Computed values

We ran PBEsol ΔSCF on r²SCAN+rVV10 geometries on a Mg atom (bonded to 3 O of the surface) of the adsorbed product of the step O-H* + O-Mg(C5H5)* → (O)2Mg* + CpH (earlier: MgCp2 binds at O-H and loses Cp as CpH) on hydroxylated (111)-oriented MgO slab with 13.1 bridged OH groups per nm² (coverage 1.09 × 10¹⁴ cm⁻²) (remark: its lab check passed, but had no case like this; the product may have lower forms) and found that its Mg 2p3/2 chemical shift referenced to the substrate's own Mg 2p3/2 line is 1.67 eV.
When a C atom (bonded to H, 2 C and Y; C-C 1.41 to 1.42 Å, C-Y 2.65 Å; one of 6 alike) of gaseous tris(ethylcyclopentadienyl)yttrium (Y(EtCp)3) (single molecule in vacuum) is calculated with RPBE ΔSCF on r²SCAN+rVV10 geometries (remark: its lab check passed, but lacked some of these elements), the carbon 1s ionisation energy referred to the vacuum level and calibrated against one measured line is 289.26 eV and the C 1s binding energy shift relative to C bonded to 4 H in gas-phase CH4 is -1.58 eV.